Calculated properties

β-Si3N4(10-10) with NH2 and NH coverages of 4.5 and 4.5 nm⁻², etch step (*N)3Si(NH2) + HF(g) + H2O(g) → (*N)3SiF + H2O(g) + NH3(g) (HF replacing NH2, with H2O as the proton's relay), periodic slab with a lateral area of 1.32 nm² by r2SCAN+rVV10 (remark: not checked against measurements; a proton is already shared or passed in the adsorbed state) → co-adsorption energy of the two reactant molecules (negative if bound) -1.79 eV
α-cristobalite SiO2 cut along the (101) plane and hydroxylated to 4.9 Q³ Si–OH groups per nm², etch step (*NH)SiF(CH3)2 + HF(g) + NH3(g) → *NH2 + NH3(g) + SiF2(CH3)2(g) (HF breaking the last Si-N back bond, with NH3 as the proton's relay), periodic slab with a lateral area of 1.63 nm² by rev-vdW-DF2//r2SCAN+rVV10 (remark: not checked against measurements; a proton is already shared or passed in the adsorbed state) → co-adsorption energy of the two reactant molecules (negative if bound) -1.65 eV